Simulation summary

non-crystalline In-Zn oxide of metal composition In:Zn = 5:1, Zn atom (neighbours O at 1.90, 1.92 and 1.95 Å; H at 1.74 Å; nearest metal In at 2.84 Å; 1.74 Å from the defect) at interstitial H (charge -1; as H on metal; nearest metals Zn at 1.7 Å, In at 2.2 Å, In at 2.4 Å, Zn at 3.1 Å and In at 3.1 Å) / DFT (r2SCAN) (remark: such values missed their lab check; a learned potential made the glass; usually not the lowest form at this charge; includes a lasting rearrangement of the glass; the sign means little, as η is near 1) / quadrupole coupling C_Q of ⁶⁷Zn -19.7 MHz / field-gradient asymmetry η 0.98
Ru(PF$_3$)$_5$* → Ru(PF$_3$)$_4$* + PF$_3$* on NH/Ru(0001) (NH precoverage = 5.7 nm⁻²), 1.59 nm² cell / RPBE//rev-vdW-DF2 (remark: only an estimate, as no saddle converged; the clean surface's value is doubtful) / energy of the transition state less that on the clean surface, both relative to the gas -0.32 eV
W(110) with no preadsorbed species, band of the W-O stretch of O bonded to Mo and three W (mixed with the antisymmetric W-O stretch of O bonded to Mo and three W; antisymmetric Mo-O stretch of O bonded to Mo and three W; the 3rd highest in wavenumber of 3 such; one mode per cell) at the reacting site after the step MoO2Cl* → MoO2* + Cl* (earlier: MoO2Cl2 dissociates at its bond to Cl), 1.1 nm² cell / rev-vdW-DF2 (remark: other bonds also changed, which the equation doesn't show; the product may have lower forms) / mean length of the stretching bonds 2.171 Å
gas-phase dissociative electron attachment e⁻ + YCl2(NEt2) → YCl2⁻ + NEt2 / r²SCAN-D4//ωB97X-D3(BJ) (remark: not checked against measurements) / thermochemical threshold energy at 0 K 2.43 eV
ScAl in Pm-3m, no. 221, vacancy-mediated Ru diffusion, on Al's site, paired with a vacancy of Al / DFT (r2SCAN) (remark: not checked against measurements; the whole cell distorts, so it may depend on the cell's size; an upper bound; activation energies built on it missed their lab check) / migration barrier (in all three dimensions) 2.90 eV / top of the highest hop in which the guest moves (above the lowest guest-vacancy pair) 2.71 eV
wurtzite AlN in P63mc, Ag on Al's site, charge -1, spin 1/2, about C3v symmetry, nucleus: N with 3 Al at 1.81 to 1.84 Å and 1 Ag at 2.18 Å, 3.49 Å from the atom with the most spin, mean of 3 alike / hybrid DFT (HSE06) / net p spin on the atom (in its PAW sphere) 0.045 electrons
MoCl$_5$/hexagonal La$_2$O$_3$(0001) (clean), coverage 0.83 per nm², intact / rev-vdW-DF2//r²SCAN+rVV10 (remark: not checked against measurements) / adsorption energy (negative if bound) -3.06 eV
α-cristobalite SiO2(101) with 4.9 single silanols per nm², band of the Si-O stretch of OH bonded to Si (mixed with the bend of OH bonded to Si; motion of the slab's own bonds; 7 modes per cell) at the reacting site before the step O-H* + Si(nPr)(OMe)3 → O-Si(OMe)3* + C3H8, 1.6 nm² cell / r²SCAN+rVV10 (remark: such values missed their lab check in r2SCAN+rVV10) / harmonic wavenumber of the band's lowest mode 889 cm-1 / harmonic wavenumber of the band's highest mode 956 cm-1 / harmonic wavenumber (as seen by a field normal to the surface) 927 cm-1 / harmonic wavenumber (as seen by a field parallel to the surface) 911 cm-1
gaseous B(allyl)Me2, name: (allyl)dimethylborane / binary-encounter-Bethe (BEB) theory on Hartree-Fock orbitals with an ωB97M-V threshold (remark: this method missed its lab check) / peak total electron-impact ionization cross section 15.1 Å²
gas-phase metathesis (C5H5)2WH2 + BCl$_3$ → (C5H5)2WHCl + BHCl$_2$ / r²SCAN-D4//ωB97X-D3(BJ) (remark: not checked against measurements) / activation enthalpy at 298 K (from separated reactants, singlet path) 47.3 kJ/mol
TiN in Fm-3m, no. 225, Ca atom occupying a Ti lattice site (CaTi), rich limits set by the pure elements or spontaneous vacancies, ignoring other compounds / PBEsol on r²SCAN geometries (remark: not checked against measurements) / solution energy (Ti-rich, Ca from bulk Ca) 1.31 eV / solution energy (N-rich, Ca from bulk Ca) -1.22 eV
a bilayer of GaSe-type GaInTe2 (Te-Ga-In-Te from the bottom) on GaSe-type GaInTe2 (Te-In-Ga-Te from the bottom) in AbbA CbbC stacking, sites lettered from the bottom, anions in capitals / optB86b-vdW (remark: not checked against measurements) / interlayer shear mode of rigid layers 15.0 cm-1 / interlayer breathing mode of rigid layers 19.7 cm-1
Hf(NH$_3$)F$_4$* → HfF$_4$* + NH$_3$* on Hf/N-terminated HfN(100) / optB88-vdW//rev-vdW-DF2 (remark: the same calculation in rev-vdW-DF2 missed its lab check) / activation barrier from the adsorbed reactant 1.02 eV
4H-SiC(0001), with one OH on each top Si atom, recoil ejection of H from the surface, kick along the outward normal to the H atom, which has 1 H-O bond to the surface and is outermost, 0.98 nm² cell at 0 K / r²SCAN molecular dynamics (remark: not checked against measurements) / threshold recoil energy 6.06 eV / ratio of the threshold recoil energy to the frozen-atom removal energy 1.14
binding of H$_3$PO$_4$ to [ReO$_3$(OH)(H$_2$O)] in water to give [ReO$_3$(H$_2$PO$_4$)(H$_2$O)$_2$], ligand, in any protonation state: phosphate / DLPNO-CCSD(T)/CBS//B3LYP-D4 plus ωB97M-V/SMD solvation with no outer waters (remark: not checked against measurements, and ωB97M-V/SMD's mean absolute error on binding constants is 9.3 log units) / log10 of the equilibrium constant at 25 °C -0.2
reaction CO$_2$* → CO* + O* on Mo(321) precovered with 9.0 CO per nm², 1.11 nm² cell / optB88-vdW//rev-vdW-DF2 (remark: the same calculation in rev-vdW-DF2 missed its lab check on clean surfaces' barriers; the layer has a lower arrangement that the search missed; the barrier may be far too high, as the path may not begin at the reactant's lowest pose; the layer rearranges into a higher form than its reference, and a lower one may exist; the search may have missed a lower arrangement of the layer; any barrier to entering the layer is left out) / energy of the transition state relative to the gas-phase reactant -0.53 eV